DFT results

MACE-MPA-0 (machine-learned potential) gives Cd2SnGeO6 (R3) a bulk modulus B of 153 GPa. MACE-MPA-0 (machine-learned potential) gives ordered Ge1.5Si1.5N4 (C2) a bulk modulus B of 210 GPa. SevenNet-0 (machine-learned potential) predicts that ordered MnS0.5Te0.5 (P2_1/m) has a bulk modulus B of 46 GPa. PET-OMat-S (machine-learned potential) gives FeCo4Ni3 (P-4m2) a bulk modulus B of 182 GPa. In the lab, unstrained GaSb (zincblende, F-43m) shows a bulk modulus of 57 GPa. DFT-PBEsol predicts that GaSb (lattice parameters set to InSb values) has a bulk modulus B of 19 GPa. PET-OMat-S (machine-learned potential) gives ordered IrGe0.5Si0.5 (Pmn2_1) a bulk modulus B of 190 GPa. DFT (LDA) predicts that ordered Ga0.5Al0.5P (R3m) has a bulk modulus B of 89 GPa. MACE-MPA-0 (machine-learned potential) gives Li2TaNbO6 (P4/m) a bulk modulus B of 140 GPa. MACE-MPA-0 (machine-learned potential) predicts that CrMoC2 (P4/mmm) has a bulk modulus B of 324 GPa. PET-OMAD-S (machine-learned potential) gives Pd2BiAs (P-6m2) a bulk modulus B of 117 GPa. PET-OMat-S (machine-learned potential) predicts that Ta3Ag3Sn2 (P4mm) has a bulk modulus B of 112 GPa. PET-MAD-S 1.6+D3(BJ) (machine-learned potential) gives Sb2SSeTe (R3m) a bulk modulus B of 29 GPa. DFT (r2SCAN) predicts that TlCaF3 (Pm-3m) has a bulk modulus B of 59 GPa. Experimentally, Ru (P63/mmc) has a bulk modulus of 320.8 GPa (298 K, isothermal). DFT-PBE gives Ru (Fm-3m) a bulk modulus B of 311 GPa. DFT-PBEsol gives In3ScN4 (P3m1) a bulk modulus B of 139 GPa. DFT-PBEsol predicts that ScMn2AlC (P4/mmm) (ferromagnetic configuration) has a bulk modulus B of 164 GPa. rev-vdW-DF2 gives TaMoS4 (P-6m2) a bulk modulus B of 62 GPa. MACE-MPA-0 (machine-learned potential) gives LiAg3Cl4 (C2/m) a bulk modulus B of 34 GPa. EAM (force field) gives CoPtAl (F-43m) a bulk modulus B of 167 GPa. When HfN (Fm-3m) is measured, the bulk modulus is 260 GPa. LAK predicts that rock salt HfN (Fm-3m) has a bulk modulus B of 277 GPa. DFT-PBE predicts that HfNiSi (F-43m) has a bulk modulus B of 155 GPa. MACE-MPA-0 (machine-learned potential) gives InB3P4 (P-43m) a bulk modulus B of 112 GPa. SevenNet-l3i5+D3(BJ) (machine-learned potential) predicts that HfPtS4 (P2/m) has a bulk modulus B of 55 GPa. DFT (r2SCAN) predicts that Y2AlN3 (Immm) has a bulk modulus B of 181 GPa.